When orthorhombic AsNaSrZn (Imm2, no. 44) is calculated with r2SCAN+D4, the atomic volume is 24.9 Å^3/atom. We ran hybrid DFT (HSE06) on Mg2CdHgZn2Te6 (P2) (+1.2% biaxial strain in the (001) plane) and found that its maximum distance from Mg to its first-shell neighbors is 2.868 angstrom and its out-of-plane strain ε⊥ for the (001) orientation is -1.091 %. When trigonal Ga₄SeTe₃ (P3m1, no. 156) (shear strain of +1.5% between the [0001] and [11-20] directions) is calculated with HSE06+D3, the theoretical lowest direct band-gap energy E_dir is 1.101 eV, the strain energy per atom is 0.144 meV per atom and the stress in shear is 0.087 GPa. When SeAsPO6F2 (P3) is calculated with r2SCAN+D3(BJ), the highest zone-center phonon frequency of the computed cell is 1018 cm-1 and the E_mix (ref. SeP₂O₆F₂ and SeAs₂O₆F₂, both P-3) is 1.173 meV per atom. When rhombohedral Ga₅In₂N₇ (R3m, no. 160) is calculated with MACE-MPA-0+D3(BJ) (machine-learned potential), the atomic volume is 12.6 Å^3/atom. When hexagonal CHfNi (P-62m, no. 189) is calculated with SevenNet-l3i5 (machine-learned potential) (remark: without LO-TO splitting), the maximum zone-center phonon frequency (no LO-TO splitting) is 482 cm-1. We ran PET-OMat-S (machine-learned potential) on tetragonal AgCuTi (I4mm, no. 107) and found that its atomic volume is 15.4 Å^3/atom. When LaSc2InN4 (Pmmm) is calculated with DFT (r2SCAN), the enthalpy of formation is -1.27 eV per atom. Experiment gives KNO2 (phase not stated) a formation enthalpy of -88.5 kcal/mol (298 K). We ran MACE-MPA-0 (machine-learned potential) on KNO2 (Amm2) (remark: doubtful: it relaxed to a cell whose proportions differ from the given one's by over 8%) and found that its enthalpy of formation is -1.06 eV per atom. When rhombohedral As₄Ga₄InP (R3m, no. 160) is calculated with GFN1-xTB (tight binding) (remark: without LO-TO splitting), the maximum zone-center phonon frequency (no LO-TO splitting) is 325 cm-1. We ran Stillinger-Weber (force field) on trigonal Cd₅Se₃Te₃Zn (P3m1, no. 156) (remark: without LO-TO splitting) and found that its maximum zone-center phonon frequency (no LO-TO splitting) is 290 cm-1. We ran PET-OMat-S (machine-learned potential) on cubic AgNNi₃ (Pm-3m, no. 221) (biaxial ε∥ = -3%, (001) plane) and found that its lowest Γ-point phonon frequency excluding acoustic modes (imaginary reported as negative) is 119.8 cm-1. When tetragonal Cu₂STe (P-4m2, no. 115) (biaxial ε∥ = +2.4%, (100) plane) is calculated with DFT-LDA, the atomic volume is 20.0 Å^3/atom. We ran rev-vdW-DF2 on rhombohedral Cd₂HfO₆Sn (R3, no. 146) (biaxial ε∥ = +1.5%, (0001) plane) and found that its theoretical lowest direct band-gap energy E_dir is 1.849 eV. When monoclinic AuPS₂ (Pm, no. 6) is calculated with MS-B86bl, the theoretical band gap is 0.91 eV. We ran hybrid DFT (HSE06) on rhombohedral thallium bismuth ditelluride (TlBiTe₂) (R3m, no. 160) and found that its theoretical band gap is 0.92 eV.